Computed values

[r²SCAN] 4H-SiC (space group P63mc), Cu on Si's site, 4H polytype, hexagonal (h) Si site, neutral, 3 unpaired electrons: distance of the copper atom from its nominal lattice position = 0.01 Å
[r²SCAN] hexagonal gallium mononitride, Cu(Ga), charge -1, 1 unpaired electron: distance of the copper atom from its nominal lattice position = 0.02 Å